Calculated properties

formula & symmetry & method & calculated direct QP gap (G₀W₀+SOC) [eV] & calculated direct QP gap minus fundamental QP gap (G_0W_0, SOC included) [eV] \\
\hline
ordered Cs0.2Rb0.8F & P4/m, tetragonal & G0W0 from r2SCAN (with r2SCAN's spin-orbit coupling added) & 10.28 & 0.00 \\
thallium gallium telluride (TlGaTe2) & I4/mcm, tetragonal & G0W0 from r2SCAN (with r2SCAN's spin-orbit coupling added) & 1.06 & 0.00 \\